First-principles data

Task: estimate the DFT-PBEsol result for WCoRu3 in Cm (+1% uniaxial strain along [001]).
Answer: DOS within ~0.2 eV of EF 0.984 states/eV per atom, strain energy per atom 1.241 meV/atom and uniaxial stress (tension positive) 3.163 GPa

Q: What does DFT-PBEsol give for CoSn4 in P4/nbm, no. 125 (-0.5% equibiaxial strain in (001)) (remark: doubtful)?
A: The DOS within ~0.2 eV of EF is 0.405 states/eV per atom.

Task: estimate the DFT-r2SCAN result for GdScSi in I4/mmm, no. 139 (+4.5% equibiaxial strain in (001)).
Answer: DOS within ~0.2 eV of EF 0.457 states/eV per atom, spin polarisation in the vicinity of the Fermi level 69.61 % and largest local spin magnetic moment μ_spin 7.011 μ_B

Q: What does DFT-r2SCAN give for MnFe4PdPt2 in Pmmm, no. 47 (in the MnFe4PdNi2 lattice)?
A: The DOS within ~0.2 eV of EF is 0.558 states/eV per atom, the spin polarisation in the vicinity of the Fermi level is -49.43 % and the largest local spin magnetic moment μ_spin is 3.528 μ_B.

Q: What does DFT-PBEsol give for CrPd2Zn6 in C2/m (on the lattice of CrPd2Au6)?
A: The DOS within ~0.2 eV of EF is 0.405 states/eV per atom, the spin polarisation in the vicinity of the Fermi level is 9.50 % and the largest local spin magnetic moment μ_spin is 3.485 μ_B.

Q: What does r²SCAN+rVV10 give for CaNiSi2 in P63/mmc, no. 194?
A: The DOS within ~0.2 eV of EF is 0.295 states/eV per atom.

Task: estimate the DFT-HSE06 result for Ga3AlBSb5 in R3m, no. 160.
Answer: DOS within ~0.2 eV of EF 0.026 states/eV per atom

Task: estimate the OFR2 result for PtSn4-type IrSn4 (-2% axial strain in the [001] direction) (remark: doubtful).
Answer: DOS within ~0.2 eV of EF 0.380 states/eV per atom

Task: estimate the DFT-HSE06 result for Ta2TiSiC4 in P3m1, no. 156 (+1% equibiaxial strain in (10-10)).
Answer: DOS within ~0.2 eV of EF 0.391 states/eV per atom, strain energy per atom 2.334 meV/atom and average in-plane normal stress (+ tensile, − compressive) 3.079 GPa

Q: What does DFT (LDA) give for Ti2VSi3 in Amm2 (+1% biaxial strain in the (010) plane, other dimensions held)?
A: The DOS within ~0.2 eV of EF is 0.642 states/eV per atom, the strain energy per atom is 2.857 meV/atom and the average in-plane normal stress (+ tensile, − compressive) is 3.390 GPa.

Task: estimate the DFT-r2SCAN result for Ti3Se4 in C2/m, no. 12 (under 6 GPa pressure).
Answer: DOS within ~0.2 eV of EF 0.575 states/eV per atom, spin polarisation in the vicinity of the Fermi level 9.22 % and largest local spin magnetic moment μ_spin 0.330 μ_B

Task: estimate the DFT-PBEsol result for ScCu3O6 in Cmmm, no. 65 (-0.5% axial strain in the [010] direction).
Answer: DOS within ~0.2 eV of EF 0.676 states/eV per atom, strain energy per atom 0.210 meV/atom and uniaxial stress (tension positive) -1.214 GPa

Task: estimate the DFT (LDA) result for WPd2NiGe2 in P-4m2.
Answer: DOS within ~0.2 eV of EF 0.990 states/eV per atom

Q: What does DFT-PBEsol give for YNiIn in P-62m (+3% biaxial strain in the (10-10) plane)?
A: The DOS within ~0.2 eV of EF is 0.800 states/eV per atom and the average in-plane normal stress (+ tensile, − compressive) is 3.683 GPa.

Q: What does r²SCAN+rVV10 give for CaAu2Sn7 in I4/mmm?
A: The DOS within ~0.2 eV of EF is 0.424 states/eV per atom.

Q: What does DFT-PBEsol give for MoIr3 in I4/mmm, no. 139?
A: The DOS within ~0.2 eV of EF is 0.851 states/eV per atom and the ⟨vF⟩ is 4.706 10⁵ m/s.